| Compound | Symmetry | System | Functional | Remark | Result |
|---|---|---|---|---|---|
| NiCu2Al | R-3m | (11-20) surface, 7.8 Å film | r2SCAN | doubtful: it includes the strain energy of another functional's geometry | surface formation energy 1.53 J m-2 |
| K4ZnP2 | R-3m | at a (0001) biaxial strain of +3%, indices referred to the ordered structure's axes | HSE03 | - | calculated largest Eg near the Fermi energy 1.389 eV; calculated occupied-unoccupied gap 1.389 eV |
| LaYAl2O6 | R32 | - | LDA | - | hole effective mass (harmonic mean over directions) 0.982 m₀; largest normal-mode wavenumber at the simulation cell's Brillouin-zone center 777.1 cm^-1 |
| Sc3In2N5 | I4/mmm | (110) surface plane, slab thickness = 4.6 Å | PBE | - | ionization potential 4.08 eV |
| AgAlTe2 | R-3m | (11-20) surface plane, slab thickness = 6.1 Å | r2SCAN | - | DOS within ~0.2 eV of EF 0.233 states/eV per atom |
| In3AlO6 | R3 | Pb substituting for Al, site fraction 1/4 | PBE | - | cell length a 5.471 angstrom; c-axis lattice parameter 14.50 angstrom; average distance from the dopant site to its 6 nearest neighbors 2.271 angstrom; volumetric strain based on volume per atom 4.684 % |
| GaAlPSb | Cm | Ni substituting for Al, under -1.5% of biaxial strain in the (10-10) plane (on the ordered crystal's own axes), 1 in 9 | HSE06 | doubtful: the step to a band edge, which was taken from another method's bands, may not hold here | calculated largest Eg near the Fermi energy 0.438 eV |
| Sn2PtSSe5 | Cm | sheet, 2 layers | rev-vdW-DF2 | doubtful | E_vac − E_CBM 5.21 eV |
| GeSi5N8 | I-4 | neutral vacancy on the N sublattice (next to 1 Ge and 2 Si), simulation box of 28 atoms | r2SCAN | - | total magnetic moment per cell 1 μ_B; maximum atom-resolved spin moment 0.178 μ_B |
| PtNiGeSi | Pmm2 | (110) surface plane, slab thickness = 9.5 Å | PBEsol | - | surface formation energy 0.77 J m-2 |
| Sn3Ge5 | Pmc21 | As substituting for Ge (site 4 of 5), 10% As doping | r2SCAN+D3(BJ) | - | DOS within ~0.4 eV of EF 0.156 states/eV per atom |
| TaMo3S6Se2 | Pm | Cl substituting for S (site 2 of 6), site fraction 1/12 | PBE+D3(BJ) | - | cell length a 5.572 angstrom; b-axis lattice constant 3.214 angstrom; c-axis lattice parameter 12.25 angstrom; average distance from the dopant site to its 3 nearest neighbors 2.487 angstrom; volumetric strain based on volume per atom 0.308 % |
| MgCdS2 | P3m1 | neutral vacancy on the Mg sublattice, 36-atom supercell, referenced to the pure elements | PET-OMat-S (machine-learned potential) | - | ΔEf 5.61 eV |
| Th2SiGeO8 | I-4m2 | - | MACE-MPA-0 (machine-learned potential) | - | isotropic shear modulus μ (Hill approximation) 57.95 GPa; aggregate Young's modulus Y (VRH) 154.3 GPa; largest normal-mode wavenumber at the simulation cell's Brillouin-zone center 836.8 cm^-1; formation energy referenced to the I41/amd phases of ThSiO4 and ThGeO4 1.386 meV per atom; ν_VRH 0.331; longitudinal wave speed cL in a polycrystal 5.837 km/s |
| TaSi4C5 | P3m1 | Ga substituting for Si (site 4 of 4), site fraction 1/28 | PBE | - | DOS within ~0.4 eV of EF 0.199 states/eV per atom |
| TaV4Cr | F-43m | Mo substituting for Ta, 1 in 4 | PBEsol | doubtful: it includes the strain energy of another functional's geometry | substitutional energy 0.42 eV |